Calculated properties

1. acid–base equilibrium [MoO(H2O)5]²⁺ ⇌ H⁺ + [Mo(OH)3(H2O)3]⁺ in aqueous medium: ωB97M-V/C-PCM//B3LYP-D4 with no outer waters and a literature proton hydration energy (remark: the same calculation in ωB97M-V/SMD missed its lab check) acid dissociation constant (pKa) at 25 °C -3.1
2. dissociation of [MoO3(C2H4NO2)(H2O)]⁻ into [MoO3(C2H4NO2)(OH)]²⁻ and H⁺ in water, ligand, in any protonation state: glycinate: r2SCAN-D4/SMD//B3LYP-D4 with 12 explicit outer waters (remark: the same calculation in ωB97M-V/SMD missed its lab check; the method's mean absolute error on like measurements is 2.6 log units) acid dissociation constant (pKa) at 25 °C 11.6
3. acid–base equilibrium [MnF(H2O)5]²⁺ ⇌ H⁺ + [MnF(OH)(H2O)4]⁺ in aqueous medium: PBE0-D3(BJ)/SMD//B3LYP-D4 with no outer waters and a literature proton hydration energy (remark: the same calculation in ωB97M-V/SMD missed its lab check; the method's mean absolute error on like measurements is 4.1 log units) acid dissociation constant (pKa) at 25 °C -4.7
4. deprotonation of [Hg(OH)2(H2O)] to [Hg(OH)3]⁻ and H⁺ in aqueous solution: PBE0-D3(BJ)/SMD//B3LYP-D4 with no outer waters and a literature proton hydration energy (remark: the same calculation in ωB97M-V/SMD missed its lab check; the method's mean absolute error on like measurements is 4.1 log units) acid dissociation constant (pKa) at 25 °C 22.6
5. dissociation of [Ge(C6H5O7)(OH)2(H2O)]⁻ into [Ge(C6H4O7)(OH)2(H2O)]²⁻ and H⁺ in water, ligand, in any protonation state: citrate: r2SCAN-D4/SMD//B3LYP-D4 with no outer waters and a literature proton hydration energy (remark: the same calculation in ωB97M-V/SMD missed its lab check; the method's mean absolute error on like measurements is 4.0 log units) acid dissociation constant (pKa) at 25 °C 6.6
6. aqueous equilibrium C2H6O7P2²⁻ ⇌ C2H5O7P2³⁻ + H⁺, ligand, in any protonation state: 1-hydroxyethane-1,1-diphosphonate: PBE0-D3(BJ)/SMD//B3LYP-D4 with no outer waters and a literature proton hydration energy (remark: the same calculation in ωB97M-V/SMD missed its lab check; the method's mean absolute error on like measurements is 3.8 log units) acid dissociation constant (pKa) at 25 °C 11.0
7. the aqueous equilibrium [TeOF(OH)4]⁻ ⇌ [TeO2F(OH)3]²⁻ + H⁺: LC-ωPBE-D3(BJ)/SMD//B3LYP-D4 with no outer waters and a literature proton hydration energy (remark: the same calculation in ωB97M-V/SMD missed its lab check; the method's mean absolute error on like measurements is 4.1 log units) acid dissociation constant (pKa) at 25 °C 16.0
8. deprotonation of [SiF3(OH)(H2O)] to [SiF3(OH)2]⁻ and H⁺ in aqueous solution: r2SCAN-D4/SMD//B3LYP-D4 with no outer waters and a literature proton hydration energy (remark: the same calculation in ωB97M-V/SMD missed its lab check; the method's mean absolute error on like measurements is 4.0 log units) acid dissociation constant (pKa) at 25 °C -2.3